Computed values

## niggliite (PtSn)
DFT-PBEsol results
wavenumber of the lowest-lying optical phonon at the Brillouin zone centre (negative if imaginary): 76.62 cm^-1

## rhombohedral ordered Ga0.875Al0.125P (space group R3m, rhombohedral)
r2SCANh results
theoretical band-gap energy: 2.31 eV

## cubic Rh3Ru (space group Pm-3m, cubic), on the lattice of Rh3Co
DFT-HSE06 results
wavenumber of the lowest-lying optical phonon at the Brillouin zone centre (negative if imaginary): 187.3 cm^-1

## Li2CdIn (space group F-43m), on the lattice of Li2IrIn
rSCAN results
electronic DOS in a window of about ±0.2 eV centered on the Fermi energy: 0.206 states/eV per atom
average band velocity magnitude at E_F: 12.53 10⁵ m/s